An H atom (of a hydroxyl; nearest O at 0.976 and 2.17 Å; its O has In at 2.24 Å (which has 6 O), In at 2.25 Å (6 O), In at 2.26 Å (5 O)) at interstitial H (charge -1; as a hydroxyl; nearest metals In at 2.7 Å, In at 2.8 Å, In at 2.8 Å, Ga at 2.8 Å and Ga at 2.9 Å) in low-density amorphous InGaZnO4 (4.75 g/cm³) was studied in LAK on r2SCAN geometries (remark: such values missed their lab check, which had only other elements; a learned potential made the glass; it may ionize in a larger cell; metals trap two of the electrons, and in HSE06 such forms are almost never as stable as charge +1; includes a lasting rearrangement of the glass), where its ²H C_Q equals 0.266 MHz and its asymmetry parameter η of the electric field gradient tensor equals 0.04.